DFT results

nickel monoaluminide in Pm-3m, #221, step edge parallel to [1-10] between (110) terraces, unreconstructed, one layer high, from the vicinal (3 3 -1) surface with terraces 8.6 Å wide, second lowest-energy edge termination in PBEsol at midway chemical potentials, whose least coordinated atom is Ni with 7 neighbours, with 0.5 fewer Al atoms per period than the crystal and its terraces would have; GGA-PBEsol; reduction in step energy per period due to relaxation: 240 meV; total coordination deficit per step period relative to the terraces (r_cut = 2.98 Å): 4; step-edge repeat length: 4.05 Å; h_step: 2.02 Å
cobalt disilicide, open [11-2] step on the (111) surface, fluorite structure, unreconstructed, terrace ending in a whole Si-Co-Si layer, one layer high, from the vicinal (153) surface with terraces 5.6 Å wide, second lowest-energy edge termination in PBEsol at midway chemical potentials, whose least coordinated atom is Si with 5 neighbours, stoichiometric; GGA-PBEsol; reduction in step energy per period due to relaxation: 28 meV; total coordination deficit per step period relative to the terraces (r_cut = 2.76 Å): 4; step-edge repeat length: 6.51 Å; h_step: 3.07 Å